Simulation summary

## tetragonal spinel MnV$_2$O$_4$ (No. 141)
r²SCAN results
elastic shear modulus: 55 GPa
Young's modulus E: 150 GPa